Relaxed structures from a DFT study of the reaction H2* → 2 H* on Al-terminated γ-TiAl(110) precovered with 11.0 Cl per nm²

They can include metastable forms and reference structures, such as a clean host or a free molecule. Learned potentials proposed many of the starting structures, and made any amorphous part.

A slab (Al48Cl15Ti36), relaxed in rev-vdW-DF2 with the first 48 atoms held:
99
Lattice="12.1905 0 0 -4.0635 11.2331 0 0 0 27.5" pbc="T T F"
Al 0 1.404 6
Al 4.064 1.404 6
Al 8.127 1.404 6
Al 0 4.212 6
Al 4.064 4.212 6
Al 8.127 4.212 6
Al 0 7.021 6
Al 4.064 7.021 6
Al 8.127 7.021 6
Al 0 9.829 6
Al 4.064 9.829 6
Al 8.127 9.829 6
Ti 2.032 0 7.404
Ti 6.095 0 7.404
Ti 10.159 0 7.404
Ti 2.032 2.808 7.404
Ti 6.095 2.808 7.404
Ti 10.159 2.808 7.404
Ti -2.032 5.617 7.404
Ti 2.032 5.617 7.404
Ti 6.095 5.617 7.404
Ti -2.032 8.425 7.404
Ti 2.032 8.425 7.404
Ti 6.095 8.425 7.404
Al 0 1.404 8.808
Al 4.064 1.404 8.808
Al 8.127 1.404 8.808
Al 0 4.212 8.808
Al 4.064 4.212 8.808
Al 8.127 4.212 8.808
Al 0 7.021 8.808
Al 4.064 7.021 8.808
Al 8.127 7.021 8.808
Al 0 9.829 8.808
Al 4.064 9.829 8.808
Al 8.127 9.829 8.808
Ti 2.032 0 10.212
Ti 6.095 0 10.212
Ti 10.159 0 10.212
Ti 2.032 2.808 10.212
Ti 6.095 2.808 10.212
Ti 10.159 2.808 10.212
Ti -2.032 5.617 10.212
Ti 2.032 5.617 10.212
Ti 6.095 5.617 10.212
Ti -2.032 8.425 10.212
Ti 2.032 8.425 10.212
Ti 6.095 8.425 10.212
Al -0.023 1.397 11.626
Al 0.002 4.213 11.588
Al 4.062 4.206 11.572
Al 8.127 4.237 11.604
Al 0.008 7.036 11.634
Al 4.056 7.038 11.595
Al 0.011 9.848 11.643
Al 4.066 9.844 11.645
Al 8.112 9.792 11.63
Al 4.068 1.379 11.679
Al 8.132 1.421 11.657
Al 8.133 7.022 11.666
Ti 2.038 2.855 12.892
Ti 6.075 2.849 13.037
Ti 10.197 2.867 13.037
Ti -1.985 5.617 12.988
Ti 2.022 5.642 12.998
Ti 6.028 5.604 12.951
Ti 6.028 8.386 13.031
Ti 2.038 8.466 13.049
Ti -2.163 11.199 12.989
Ti 6.097 11.212 13.011
Ti -1.991 8.398 13.067
Ti 6.16 0.021 13.165
Al 3.997 4.265 14.348
Al 8.142 4.28 14.327
Al 0.111 4.234 14.36
Al 3.985 6.98 14.405
Al -0.103 9.89 14.398
Al 8.536 1.459 14.501
Al 4.403 9.826 14.54
Al 3.899 1.448 14.842
Al 0.527 6.944 14.838
Cl 1.619 1.555 14.858
Cl -2.817 9.769 14.908
Cl -1.974 6.816 15.043
Cl 6.262 1.618 15.227
Cl 2.182 9.742 15.245
Al 6.454 6.455 15.487
Al 6.91 9.926 15.532
Al 10.855 2.201 15.62
Cl 3.858 3.211 16.456
Cl -0.295 11.015 16.535
Cl 7.661 4.872 16.607
Cl -0.126 3.77 16.749
Cl 4.497 6.567 16.731
Cl 7.53 8.088 16.782
Cl 4.854 9.907 16.812
Cl 11.756 0.371 16.893
Cl 8.97 1.988 16.885
Cl 0.714 7.241 16.973
